HSE03 gives BaSeBr (Immm) a theoretical direct band gap of 2.594 eV.
r2SCAN meta-GGA gives CdSc2O4 (P-42m) (on the lattice of CdGa2O4) a theoretical direct band gap of 3.569 eV.
B3PW91 gives GaAlNP (P3m1) a theoretical direct band gap of 0.448 eV.
r2SCANh gives CaTiIrIn (F-43m) a theoretical direct band gap of 1.941 eV.
r2SCAN meta-GGA predicts that MgCd2PbSSe3 (Pm) has a theoretical direct band gap of 1.781 eV.
HSE06 hybrid DFT predicts that PtS (P42/m) (uniaxial strain ε = -1.5% along [110]) has a theoretical direct band gap of 1.302 eV. In experiments on unstrained PtS (P42/mmc), the optical gap is 0.8 eV (298 K).
HSE06 hybrid DFT gives Rb2LiIrCl6 (I4/m) (remark: doubtful) a theoretical direct band gap of 2.999 eV.
r2SCAN+D4 gives HP-Bi2O3 (P31c) (+0.8% isotropic strain within the (0001) plane) a theoretical direct band gap of 2.115 eV. When unstrained Bi2O3 (β, tetragonal, P-421c) is measured, the band gap is 2.58 eV.
r2SCAN meta-GGA gives Rb2TeO2F4 (I4/m) (uniaxial ε_[001] = -2.4%, ε⊥ = 0) a theoretical direct band gap of 4.081 eV.
r2SCAN meta-GGA predicts that Sc4GaB3O12 (P-1) has a theoretical direct band gap of 4.110 eV.
optB88-vdW gives orthorhombic Sb2Se3 (-1% isotropic strain within the (100) plane) a theoretical direct band gap of 0.876 eV. Experimentally, unstrained Sb2Se3 (orthorhombic, Pnma) has a smallest direct gap of 1.17 eV (298 K).
mTASK gives ordered In0.8Al0.2N (Imm2) a theoretical direct band gap of 0.832 eV.